DFT results

We ran PBEsol on titanium disulfide (P4₂/mnm, #136) (at 6 GPa) and found that its N(E) within ~0.2 eV of EF is 0.154 states/eV per atom.
We ran optB88-vdW on Ga₂NP (R3m, #160) (ε_[11̄00] = -1%, uniaxial) and found that its N(E) within ~0.2 eV of EF is 0.079 states/eV per atom.
We ran GAM on Ni₃In₂Se₂ (R3̄m, #166) (at 8 GPa) and found that its N(E) within ~0.2 eV of EF is 0.488 states/eV per atom.
When LaMo₂Sn₂C (P4/mmm, #123) is calculated with LDA, the N(E) within ~0.2 eV of EF is 0.684 states/eV per atom.
We ran PBEsol on ordered Sn₀.₂₅Si₀.₂₅Ge₀.₅ (R3m, #160) (at 2 GPa) and found that its N(E) within ~0.2 eV of EF is 0.060 states/eV per atom.
When ZrPdAuSn (F4̄3m, #216) is calculated with r2SCAN, the N(E) within ~0.2 eV of EF is 0.361 states/eV per atom and the average electron speed at the Fermi level is 6.745 10⁵ m/s.
When Zn₃Al₅ (R3̄m, #166) is calculated with r2SCAN (remark: doubtful), the N(E) within ~0.2 eV of EF is 0.378 states/eV per atom.
We ran HSE06 on ZrInAl₂ (P4/mmm, #123) and found that its N(E) within ~0.2 eV of EF is 0.465 states/eV per atom, its Hill shear modulus is 46.54 GPa, its polycrystalline Young's modulus (Hill) is 120.6 GPa, its single-crystal elastic constant C11 is 144.7 GPa, its single-crystal elastic constant C12 is 94.50 GPa and its single-crystal elastic constant C13 is 58.22 GPa.
When CaAu₂Ge₂ (I4/mmm, #139) is calculated with r2SCAN+rVV10, the N(E) within ~0.2 eV of EF is 0.281 states/eV per atom.
We ran TM on Ca₂HgNAs (P4/mmm, #123) and found that its N(E) within ~0.2 eV of EF is 0.229 states/eV per atom.
We ran HSE06 on Cu3Au-type Ni₃Sn (ε_[001] = -0.8%, uniaxial) and found that its N(E) within ~0.2 eV of EF is 0.418 states/eV per atom, its average electron speed at the Fermi level is 2.350 10⁵ m/s, its ΔE vs. the undeformed cell is 0.422 meV atom⁻¹ and its uniaxial stress (+ tensile, − compressive) is -1.303 GPa.
When ScAg2Zn (Fm-3m) is calculated with optB88-vdW, the N(E) within ~0.2 eV of EF is 0.668 states/eV per atom, the average electron speed at the Fermi level is 4.964 10⁵ m/s, the Hill shear modulus is 27.19 GPa, the polycrystalline Young's modulus (Hill) is 74.82 GPa, the single-crystal elastic constant C11 is 117.0 GPa and the single-crystal elastic constant C12 is 92.30 GPa.
When TiW₂Sn (Ama2, #40) is calculated with vdW-DF3-opt1, the N(E) within ~0.2 eV of EF is 0.445 states/eV per atom.
When Mo2Si3C5 (R3m) is calculated with revTPSS, the N(E) within ~0.2 eV of EF is 0.354 states/eV per atom.
When Ba2Pt2SnSbGe4 (Amm2) is calculated with r2SCAN, the N(E) within ~0.2 eV of EF is 0.342 states/eV per atom.
When CaRh₃SiGe (P6̄m2, #187) is calculated with MS-PBEl (remark: doubtful), the N(E) within ~0.2 eV of EF is 0.289 states/eV per atom.
We ran r2SCAN on CaPdGa₂Si (Imm2, #44) and found that its N(E) within ~0.2 eV of EF is 0.282 states/eV per atom, its direction-averaged ωp is 4.974 eV and its ρ0λ averaged over transport directions is 16.72 10⁻¹⁶ Ω m².
When Ta₆Nb (R3̄, #148) is calculated with HSE06, the N(E) within ~0.2 eV of EF is 1.058 states/eV per atom.
We ran r2SCAN-L on lead dioxide (C2/m, #12) (+3% [010] uniaxial strain, lateral dimensions fixed) and found that its N(E) within ~0.2 eV of EF is 0.214 states/eV per atom.
We ran revTPSS on CoCuAl₄ (R3̄m, #166) and found that its N(E) within ~0.2 eV of EF is 0.472 states/eV per atom.
We ran optPBE-vdW on Mo₃Ru (Immm, #71) and found that its N(E) within ~0.2 eV of EF is 0.998 states/eV per atom and its average electron speed at the Fermi level is 4.086 10⁵ m/s.
We ran PBEsol on TiWVC₃ (P3m1, #156) and found that its N(E) within ~0.2 eV of EF is 0.465 states/eV per atom, its Hill shear modulus is 212.2 GPa, its polycrystalline Young's modulus (Hill) is 523.0 GPa, its single-crystal elastic constant C11 is 604.4 GPa, its single-crystal elastic constant C12 is 165.3 GPa and its single-crystal elastic constant C13 is 209.4 GPa.
When PdAuIn2 (P-3m1) is calculated with HSE06, the N(E) within ~0.2 eV of EF is 0.374 states/eV per atom, the average electron speed at the Fermi level is 10.16 10⁵ m/s, the Hill shear modulus is 12.89 GPa, the polycrystalline Young's modulus (Hill) is 36.86 GPa, the single-crystal elastic constant C11 is 92.25 GPa and the single-crystal elastic constant C12 is 88.21 GPa.
When Zr₂As (P4/nmm, #129) is calculated with LDA, the N(E) within ~0.2 eV of EF is 0.574 states/eV per atom.